We ran DFT (r2SCAN) on PdZn₂O₃ [P4̄m2] and found that its magnetic moment per atom is 0.0 μB per atom.
When cubic Cu₃As is calculated with DFT (r2SCAN), the magnetic moment per atom is 0.0 μB per atom.
When La₃GeSe₂ [Immm] is calculated with r2SCAN+rVV10, the magnetic moment per atom is 0.0 μB per atom.
When Sc3As2Te [P-3m1] is calculated with DFT (PBEsol), the magnetic moment per atom is 0.0 μB per atom.
When Nb₂B₂C [R3̄m] is calculated with DFT (r2SCAN), the magnetic moment per atom is 0.0 μB per atom.
When Ga2Al3B3O12 [P21/c] is calculated with DFT (r2SCAN), the magnetic moment per atom is 0.0 μB per atom.
When WAl₆Sr₄O₁₆ [I4̄] is calculated with DFT (r2SCAN), the magnetic moment per atom is 0.0 μB per atom.
We ran hybrid DFT (HSE06) on TeO2 [Fm-3m] and found that its magnetic moment per atom is 0.0 μB per atom.
We ran DFT (r2SCAN) on Ni₂ZrB₂C [P4/nmm] (remark: the magnetic order is undecided) and found that its magnetic moment per atom is 0.0 μB per atom.
When PtNi₂Mn [P4/mmm] is calculated with DFT (r2SCAN), the magnetic moment per atom is 1.4 μB per atom.
We ran DFT (r2SCAN) on Li3MgHf12N16 [Amm2] and found that its magnetic moment per atom is 0.0 μB per atom.
When Ni₂BiO₄ [Fd3̄m] is calculated with DFT (r2SCAN) (remark: the magnetic order is undecided), the magnetic moment per atom is 0.4 μB per atom.
When NiCoMn₆Th₂P₂₄ [R3̄] is calculated with DFT (r2SCAN), the magnetic moment per atom is 0.1 μB per atom.
When DyBi2O4Cl [P4/mmm] is calculated with DFT (r2SCAN) (remark: 4f moments left out), the magnetic moment per atom is 0.0 μB per atom.
We ran DFT (r2SCAN) on WYN₃ [C2/c] and found that its magnetic moment per atom is 0.0 μB per atom.
We ran DFT (r2SCAN) on ScCoB4 [Cmmm] and found that its magnetic moment per atom is 0.0 μB per atom.
We ran DFT (PBEsol) on Sn₄CuPr₂ [Pnma] (remark: 4f moments left out) and found that its magnetic moment per atom is 0.0 μB per atom.
We ran r2SCAN+U on WNbTlO₆ [F4̄3m] and found that its magnetic moment per atom is 0.0 μB per atom.
When PbAg₃Li₃Br₈ [R3̄m] is calculated with r2SCAN+rVV10, the magnetic moment per atom is 0.0 μB per atom.
When MgCaLiPTe [P3m1] is calculated with DFT (r2SCAN), the magnetic moment per atom is 0.0 μB per atom.
We ran r2SCANh on Ti₇ScTlO₁₆ [P1] and found that its magnetic moment per atom is 0.0 μB per atom.
When MgSn3Sb3As [P4mm] is calculated with DFT (r2SCAN), the magnetic moment per atom is 0.0 μB per atom.
When Os₃Ti₄ [I4/mmm] is calculated with DFT (r2SCAN), the magnetic moment per atom is 0.0 μB per atom.
We ran DFT (r2SCAN) on Ni₈TlF₂₄ [Pm3̄] and found that its magnetic moment per atom is 0.3 μB per atom.
We ran DFT (r2SCAN) on ordered Sn₀.₇₅Ge₀.₂₅O [P4mm] and found that its magnetic moment per atom is 0.0 μB per atom.
When Lu₃Se₂S₂ [C2/m] is calculated with r2SCAN+rVV10, the magnetic moment per atom is 0.0 μB per atom.
We ran PBE0 on TlEr₂W₂O₁₂As [C2/c] (remark: 4f moments left out) and found that its magnetic moment per atom is 0.0 μB per atom.
When Li5ZnSi2 [I-42d] is calculated with DFT (r2SCAN), the magnetic moment per atom is 0.0 μB per atom.
When ScCaAsSe [R3m] is calculated with DFT (r2SCAN), the magnetic moment per atom is 0.0 μB per atom.
When In₂TlRbSe₄ [I422] is calculated with r2SCAN+rVV10, the magnetic moment per atom is 0.0 μB per atom.
We ran DFT (r2SCAN) on FeZnCu₄Ge₂S₈ [Amm2] and found that its magnetic moment per atom is 0.0 μB per atom.
We ran DFT (r2SCAN) on Au₅Si₃ [P2/m] and found that its magnetic moment per atom is 0.0 μB per atom.